DFT results

When oxygen vacancy (V_O) close to the interface between amorphous ZrO₂ and amorphous Al₂O₃ (0.1 Å into the a-Al₂O₃ from interface 1) is calculated with TASK (remark: one site in one model; one charge is only metastable; the same calculation in HSE06 missed its lab check), the -1/-2 trap level above the valence band edge of amorphous ZrO₂ is 4.93 eV.